First-principles data

thortveitite-type Mn2As2O7(110), 15.7 Å slab
functional: r2SCAN+rVV10
remark: not the ground state
calculated bandgap energy: 1.30 eV

RhMoTaTi (#216), Cr replacing Mo (CrMo), site fraction 1/8
functional: r2SCAN
remark: doubtful: a missing or small moment may come from starting with too little spin, or none
substitutional energy: 0.75 eV